Simulation summary

## barium thioaluminate [I422]
DFT-HSE06 results
remark: doubtful
hole effective mass (harmonic mean over directions): 1.702 m_e

## InGaSe2 [Pmma]
OFR2 results
hole effective mass (harmonic mean over directions): 0.282 m_e

## Sr3Ca5Ni2S12 [R32]
DFT-r2SCAN results
hole effective mass (harmonic mean over directions): 0.706 m_e
mixing enthalpy with respect to R-3c Ca4NiS6 and R-3c Sr4NiS6: -2.871 meV/atom

## Sn2PtS4Se2 [Cm]
GLLB-SC results
remark: doubtful
hole effective mass (harmonic mean over directions): 0.643 m_e

## Sr3AsBi [Pmmn]
r2SCAN+SOC results
hole effective mass (harmonic mean over directions): 0.633 m_e

## YAgSn2S4 [P2/m]
DFT-PBEsol results
remark: doubtful
hole effective mass (harmonic mean over directions): 0.253 m_e

## TiMnPtAl [F-43m]
DFT-PBEsol results
remark: doubtful: the gap is so narrow that the bands may be inverted
hole effective mass (harmonic mean over directions): 0.292 m_e

## Mg7PbS4Se2Te2 [I4mm]
DFT-PBEsol results
hole effective mass (harmonic mean over directions): 0.177 m_e
mixing enthalpy with respect to P4mm Pb4S2SeTe and P4mm Mg4S2SeTe: 40.45 meV/atom

## ordered CdAs1.25P0.75 [P1]
mTASK results
remark: doubtful
hole effective mass (harmonic mean over directions): 0.608 m_e

## 1T-hafnium disulfide [P-3m1], free-standing 2D crystal, 2 layers
r2SCAN+D3(BJ) results
hole effective mass (harmonic mean over directions): 0.273 m_e

## Ba2SrMgSi2 [Pmc21]
DFT-r2SCAN results
hole effective mass (harmonic mean over directions): 0.498 m_e
shear modulus (VRH average): 19.52 GPa
modulus of elasticity (Hill average): 48.75 GPa
mixing enthalpy with respect to Pnma BaSrSi and Pnma BaMgSi: 27.36 meV/atom
Hill-averaged Poisson ratio: 0.249
longitudinal wave velocity of the polycrystalline aggregate: 3.901 km/s

## Cu2SiSe3 [Cmc21]
DFT-HSE06 results
hole effective mass (harmonic mean over directions): 0.633 m_e

## BaSrCrNbO6 [F-43m]
DFT-PBEsol results
remark: not the ground state; doubtful
hole effective mass (harmonic mean over directions): 2.576 m_e

## hafnium oxide [Pbcn]
DFT-PBEsol results
remark: doubtful
hole effective mass (harmonic mean over directions): 2.938 m_e

## Lu3NbO7 [Cmcm]
DFT-r2SCAN results
hole effective mass (harmonic mean over directions): 2.925 m_e

## rubidium dibromoiodide [C2/m]
DFT-HSE06 results
remark: doubtful
hole effective mass (harmonic mean over directions): 1.465 m_e

## CuAsO2 [C2]
HLE16 results
hole effective mass (harmonic mean over directions): 1.254 m_e

## AsNbO4 [P-1]
MS-B86bl results
hole effective mass (harmonic mean over directions): 1.704 m_e

## Al4Se3SCl4 [P3m1]
r2SCAN+D3(BJ) results
hole effective mass (harmonic mean over directions): 1.285 m_e
shear modulus (VRH average): 14.58 GPa
modulus of elasticity (Hill average): 36.75 GPa
C11: 84.02 GPa
C12: 24.87 GPa
C13: 5.63 GPa

## Sr4O2TeSe [Amm2]
r2SCAN+D4 results
hole effective mass (harmonic mean over directions): 0.491 m_e

## Li2SrCaMg2Si2N6 [C2]
DFT-r2SCAN results
hole effective mass (harmonic mean over directions): 1.414 m_e
mixing enthalpy with respect to C2/m LiCaMgSiN3 and C2/m LiSrMgSiN3: 2.623 meV/atom

## Na4AgCl5 [R-3m]
DFT-PBEsol results
hole effective mass (harmonic mean over directions): 1.947 m_e
shear modulus (VRH average): 13.39 GPa
modulus of elasticity (Hill average): 35.00 GPa
C11: 47.92 GPa
C12: 20.51 GPa

## MgTiNi2Bi2 [I-42d]
DFT-PBEsol results
remark: doubtful: the gap is so narrow that the bands may be inverted
hole effective mass (harmonic mean over directions): 0.611 m_e

## yttrium niobate [P2/c]
BLYP results
hole effective mass (harmonic mean over directions): 1.780 m_e

## ordered Mg0.5Hg0.5S [Pna21]
DFT-PBEsol results
hole effective mass (harmonic mean over directions): 0.513 m_e
shear modulus (VRH average): 16.39 GPa
modulus of elasticity (Hill average): 44.95 GPa
Hill-averaged Poisson ratio: 0.372
longitudinal wave velocity of the polycrystalline aggregate: 3.995 km/s

## Cu3AgSi2S2Se4 [P1]
DFT-r2SCAN results
hole effective mass (harmonic mean over directions): 0.769 m_e
mixing enthalpy with respect to Cmc21 Cu2SiSSe2 and Cmc21 Ag2SiSSe2: 8.179 meV/atom

## tetragonal bismuth oxychloride [P4/nmm]
rev-vdW-DF2 results
hole effective mass (harmonic mean over directions): 1.159 m_e

## InGa2As2Sb [Cm]
r2SCAN+D4 results
hole effective mass (harmonic mean over directions): 0.064 m_e

## MgPbSSe [C2/m]
DFT-HSE06 results
hole effective mass (harmonic mean over directions): 0.479 m_e

## In3GaAl3N7 [Cm]
DFT-r2SCAN results
hole effective mass (harmonic mean over directions): 0.885 m_e
mixing enthalpy with respect to Imm2 In4Al3N7 and Imm2 Ga4Al3N7: 18.67 meV/atom

## Cs2InCl5 [I4mm]
DFT-PBEsol results
remark: doubtful: two programs disagree under PBEsol
hole effective mass (harmonic mean over directions): 2.654 m_e

## Ca5Mg3C16 [Fmmm]
DFT-r2SCAN results
hole effective mass (harmonic mean over directions): 1.543 m_e